Computed values

Within GFN1-xTB (tight binding), ordered Si$_{0.5}$Sn$_{0.5}$ [P6$_{3}$/mmc, #194] is found to have a shear modulus (Hill average) of 20.81 GPa, a Young's modulus (Hill average) of 56.77 GPa, an elastic constant C11 of 94.07 GPa, an elastic constant C12 of 62.17 GPa, an elastic constant C13 of 48.49 GPa and an elastic constant C33 of 122.6 GPa. AgF$_{2}$H [R$\bar{3}$m, #166] was studied in GW (G0W0@PBE), where its theoretical smallest direct gap equals 4.803 eV. ordered Si$_{0.5}$Ge$_{0.5}$ [P6$_{3}$mc, #186] (strained +4.5% in shear between [11$\bar{2}$0] and [1$\bar{1}$00]) was studied in LAK, where its theoretical band gap equals 0.3 eV. In experiments on Si0.5Ge0.5 (alloy, amorphous), the optical gap is 1.45 eV (film, hydrogenated a-Si,Ge:H, about 50 at.% Ge, glow discharge, Tauc plot). Within PBEsol, Al$_{2}$C$_{2}$Mo$_{3}$Ti [P3m1, #156] (-1% uniaxial strain parallel to [0001]) is found to have an energy relative to the unstrained cell of 1.155 meV/atom and a uniaxial stress, positive in tension of -2.609 GPa. C$_{5}$Ge$_{3}$Si$_{5}$Sn$_{3}$ [P3m1, #156] (+1% uniaxial strain parallel to [1$\bar{1}$00]) was studied in rev-vdW-DF2, where its density of states within about 0.4 eV of the Fermi level equals 0.155 states/eV per atom, its energy relative to the unstrained cell equals 0.438 meV/atom and its uniaxial stress, positive in tension equals 1.193 GPa. Within vdW-DF-cx, CoFe7N2 [P4/mmm] is found to have a magnetic moment of 1.9 μB per atom. B$_{4}$C$_{4}$ScSr [P4/m, #83] (-2% uniaxial strain parallel to [110]) was studied in PBEsol, where its volume equals 10 Å³ per atom. Within r2SCAN, ordered Sn$_{0.125}$Si$_{0.875}$C [P3m1, #156] is found to have a formation energy of -0.1 eV per atom. AsLi$_{2}$NbO$_{6}$ [R3, #146] (+3% uniaxial strain parallel to [0001]) was studied in RPBE, where its theoretical band gap equals 3.0 eV. Within LDA, CoNiO$_{2}$ [P2/m, #10] (remark: doubtful: it includes the strain energy of another functional's geometry) is found to have a formation energy of -0.8 eV per atom. A free-standing 2D crystal of MoTe$_{2}$ was studied in HSE06@PBE, where its electron affinity equals 3.3 eV. TiRuNiGa [P4mm] was studied in PET-OMat-S (machine-learned potential), where its shear modulus (Hill average) equals 77.61 GPa, its Young's modulus (Hill average) equals 202.9 GPa, its elastic constant C11 equals 269.6 GPa, its elastic constant C12 equals 138.4 GPa, its elastic constant C13 equals 116.2 GPa and its elastic constant C33 equals 301.5 GPa.